Simulation summary

Compound & System & Method & Remark & Result \\
\hline
substitutional Ga on Ge or Si sites at the Si$_{0.5}$Ge$_{0.5}$/Si(001) interface & 1.69×10¹⁴ per cm² & DFT-r2SCAN & the alloy is an ordered stand-in & segregation energy (from the interior of Si) -0.28 eV; segregation energy (from the interior of Si0.5Ge0.5) 0.06 eV; partition energy (inside Si0.5Ge0.5 less inside Si) -0.34 eV \\
Si_Ge substitutional impurity at the TiGe$_2$(010)∥Ge(001) interface & 1.24×10¹⁴ per cm² & DFT-HSE06 & the contact is strongly strained; an idealized interface; the same calculation in r2SCAN failed its lab check & segregation energy (from the interior of Ge) -0.10 eV; segregation energy (from the interior of TiGe2) -0.04 eV; partition energy (inside TiGe2 less inside Ge) -0.06 eV \\
Mo_Co at the 7-fold CoSi$_2$(001)/Si(001) interface & 1.69×10¹⁴ per cm² & DFT-r2SCAN & another sort of site lies lower; the contact is strongly strained; a lone dopant may differ; an idealized interface; this method failed its lab check & segregation energy (from the interior of CoSi2) -0.88 eV \\
Sn in place of Ge at the interface of NiGe(010) on Ge(001) & 1.55×10¹⁴ per cm² & DFT-HSE06 & an idealized interface; the same calculation in r2SCAN failed its lab check & segregation energy (from the interior of Ge) -0.36 eV; segregation energy (from the interior of NiGe) -0.36 eV; partition energy (inside NiGe less inside Ge) 0.01 eV \\
Pt in place of W at the interface of WSi2(110) on Si(111) & 1.95×10¹⁴ per cm² & DFT-HSE06 & another sort of site lies lower; the contact is strongly strained; a lone dopant may differ; an idealized interface; the same calculation in r2SCAN failed its lab check & segregation energy (from the interior of WSi2) -1.88 eV \\
P in place of Si at the interface of PtSi(110) on Si(111) & 1.3×10¹⁴ per cm² & DFT-r2SCAN & an idealized interface; this method failed its lab check & segregation energy (from the interior of Si) -0.53 eV; segregation energy (from the interior of PtSi) -1.12 eV; partition energy (inside PtSi less inside Si) 0.59 eV \\
O as an interstitial at the interface of CoSi2(001) on Si(001), sevenfold & 0.84×10¹⁴ per cm² & DFT-r2SCAN & another sort of site lies lower; the contact is strongly strained; an idealized interface; this method failed its lab check & segregation energy (from the interior of Si) -0.24 eV; segregation energy (from the interior of CoSi2) -1.47 eV \\
Pt substituting for Co at the CoSi$_2$(001)/Si(001) interface with a half monolayer of Co & 1.69×10¹⁴ per cm² & DFT-r2SCAN & the contact is strongly strained; an idealized interface; this method failed its lab check & segregation energy (from the interior of CoSi2) -0.17 eV \\
substitutional Sn on the Si site at the β-Si$_3$N$_4$/Si(111) interface & 1.95×10¹⁴ per cm² & DFT-HSE06 & a nearly equal site gives another shift; an idealized interface; this method failed its lab check & segregation energy (from the interior of Si) -0.42 eV; segregation energy (from the interior of β-Si3N4) -3.78 eV; partition energy (inside β-Si3N4 less inside Si) 3.36 eV; potential step from the dopant (rise of Si3N4's bands against Si's) 0.00 eV \\
WSi$_2$(110)/Si(111) junction with Ni replacing W at the interface & 1.95×10¹⁴ per cm² & DFT-HSE06 & another sort of site lies lower; the contact is strongly strained; a lone dopant may differ; an idealized interface; the same calculation in r2SCAN failed its lab check & segregation energy (from the interior of WSi2) -1.08 eV \\
F_i at the Si$_{0.5}$Ge$_{0.5}$/Ge(001) heterointerface & 0.78×10¹⁴ per cm² & DFT-r2SCAN & the alloy is an ordered stand-in & segregation energy (from the interior of Ge) -0.24 eV; segregation energy (from the interior of Si0.5Ge0.5) -0.10 eV \\
Se in place of Si at the interface of NiSi(010) on Si(001) & 0.84×10¹⁴ per cm² & DFT-r2SCAN & an idealized interface; this method failed its lab check & segregation energy (from the interior of Si) -1.17 eV; segregation energy (from the interior of NiSi) -1.08 eV; shift of the electron barrier (doped less clean) -0.08 eV \\
Mn replacing Al, Ga or In at the interface of In$_{0.5}$Al$_{0.5}$P grown on (001) In$_{0.5}$Ga$_{0.5}$P & 1.55×10¹⁴ per cm² & DFT-r2SCAN & - & segregation energy (from the interior of In0.5Ga0.5P) 0.02 eV; segregation energy (from the interior of In0.5Al0.5P) -0.10 eV; partition energy (inside In0.5Al0.5P less inside In0.5Ga0.5P) 0.12 eV \\
SiO$_2$/Si(001) abrupt interface with Hf substituted for Si & 1.69×10¹⁴ per cm² & DFT-r2SCAN & an idealized interface; this method failed its lab check & segregation energy (from the interior of Si) -3.91 eV; potential step from the dopant (rise of SiO2's bands against Si's) -0.37 eV \\
interfacial S_Ge or S_Si defect in the Ge/Si(110) heterostructure & 1.59×10¹⁴ per cm² & DFT-HSE06 & - & segregation energy (from the interior of Si) -0.39 eV; segregation energy (from the interior of Ge) 0.01 eV; partition energy (inside Ge less inside Si) -0.39 eV \\
Zr impurity on the Ga site at the Pt(110)/β-Ga$_2$O$_3$(100) interface & 0.94×10¹⁴ per cm² & DFT-r2SCAN & the reference site may not be converged; an idealized interface; this method failed its lab check on Si and Ge & segregation energy (from the interior of β-Ga2O3) -1.34 eV \\
hydrogen at an interfacial interstitial position in the NiSi$_{0.5}$Ge$_{0.5}$(010)/Si$_{0.5}$Ge$_{0.5}$(001) contact & 0.81×10¹⁴ per cm² & DFT-r2SCAN & another sort of site lies lower; a nearly equal site gives another shift; an idealized interface; this method failed its lab check & segregation energy (from the interior of Si0.5Ge0.5) -1.12 eV; segregation energy (from the interior of NiSi0.5Ge0.5) -0.44 eV \\
Ge(001)/NiGe(001) heterointerface with Se atoms occupying Ge sites & 1.03×10¹⁴ per cm² & DFT-r2SCAN & a nearly equal site gives another shift; the contact is strongly strained; the reference site may not be converged; an idealized interface; this method failed its lab check & segregation energy (from the interior of Ge) -2.00 eV; segregation energy (from the interior of NiGe) -0.96 eV; partition energy (inside NiGe less inside Ge) -1.04 eV \\
Na as an interstitial at the interface of SiO2 on Si(001), rough model & 1.69×10¹⁴ per cm² & DFT-r2SCAN & an idealized interface; this method failed its lab check & segregation energy (from the interior of Si) -2.42 eV \\
NiGe(212)/Ge(001) junction with Pt replacing Ni at the interface & 1.55×10¹⁴ per cm² & DFT-HSE06 & the contact is strongly strained; an idealized interface; the same calculation in r2SCAN failed its lab check & segregation energy (from the interior of NiGe) -0.15 eV \\
Au(001)/InP(001) interface with Sb on the P site & 0.72×10¹⁴ per cm² & DFT-r2SCAN & an idealized interface; this method failed its lab check on Si and Ge & segregation energy (from the interior of InP) -0.22 eV; shift of the electron barrier (doped less clean) -0.02 eV \\
interfacial Ni impurity on an titanium lattice site, TiC(111) on 4H-SiC(0001) & 0.76×10¹⁴ per cm² & DFT-r2SCAN & an idealized interface; this method failed its lab check on Si and Ge & segregation energy (from the interior of TiC) -2.65 eV; shift of the electron barrier (doped less clean) -0.04 eV \\
interstitial Li at the interface between SiO$_2$ and Si(001), modelled as abrupt & 1.69×10¹⁴ per cm² & DFT-r2SCAN & a lone dopant may differ; an idealized interface; this method failed its lab check & segregation energy (from the interior of Si) -0.90 eV \\
substitutional Be impurity (Ga or In site) at the In$_{0.25}$Ga$_{0.75}$As/GaAs(001) interface & 0.78×10¹⁴ per cm² & DFT-r2SCAN & - & segregation energy (from the interior of GaAs) -0.09 eV; segregation energy (from the interior of In0.25Ga0.75As) 0.00 eV \\
interstitial H at the sevenfold CoSi$_2$(001)/Si(001) interface & 1.69×10¹⁴ per cm² & DFT-r2SCAN & the contact is strongly strained; an idealized interface; this method failed its lab check & segregation energy (from the interior of Si) -1.91 eV; segregation energy (from the interior of CoSi2) -0.99 eV; partition energy (inside CoSi2 less inside Si) -0.92 eV \\
substitutional In impurity (Ge or Si site) at the SiO$_2$/Si$_{0.5}$Ge$_{0.5}$(001) interface & 1.62×10¹⁴ per cm² & DFT-HSE06 & an idealized interface; this method failed its lab check & segregation energy (from the interior of Si0.5Ge0.5) -0.21 eV \\
Pb in place of Ge or Si at the interface of Si on Si0.75Ge0.25(001) & 1.66×10¹⁴ per cm² & DFT-HSE06 & the alloy is an ordered stand-in & segregation energy (from the interior of Si0.75Ge0.25) -0.02 eV; segregation energy (from the interior of Si) -0.03 eV; partition energy (inside Si less inside Si0.75Ge0.25) 0.01 eV; shift of the band offsets (Si less Si0.75Ge0.25) 0.00 eV \\
Sb dopant on the interfacial As site of the TiN(001)/In$_{0.5}$Ga$_{0.5}$As(001) contact & 1.44×10¹⁴ per cm² & DFT-HSE06 & an idealized interface; the same calculation in r2SCAN failed its lab check on Si and Ge & segregation energy (from the interior of In0.5Ga0.5As) -0.37 eV \\
Ge_Si substitutional impurity at the NiSi(212)∥Si(001) interface & 1.69×10¹⁴ per cm² & DFT-HSE06 & the contact is strongly strained; an idealized interface; the same calculation in r2SCAN failed its lab check & segregation energy (from the interior of Si) -0.05 eV; segregation energy (from the interior of NiSi) -0.39 eV; partition energy (inside NiSi less inside Si) 0.34 eV \\
interstitial Cl at the NiSi(212)/Si(001) interface & 1.69×10¹⁴ per cm² & DFT-HSE06 & another sort of site lies lower; the contact is strongly strained; an idealized interface; the same calculation in r2SCAN failed its lab check & segregation energy (from the interior of Si) -2.14 eV; segregation energy (from the interior of NiSi) -4.22 eV; partition energy (inside NiSi less inside Si) 2.09 eV \\
C_Si substitutional impurity at the Sc$_3$Si$_5$(11-20)∥Si(001) interface & 1.12×10¹⁴ per cm² & DFT-HSE06 & another sort of site lies lower; an idealized interface; the same calculation in r2SCAN failed its lab check & segregation energy (from the interior of Si) -0.61 eV; segregation energy (from the interior of Sc3Si5) -1.11 eV; partition energy (inside Sc3Si5 less inside Si) 0.51 eV; shift of the electron barrier (doped less clean) 0.10 eV \\
Na as an interstitial at the interface of GaP on Si(001) & 1.69×10¹⁴ per cm² & DFT-HSE06 & - & segregation energy (from the interior of Si) 0.01 eV; segregation energy (from the interior of GaP) -0.24 eV; partition energy (inside GaP less inside Si) 0.25 eV \\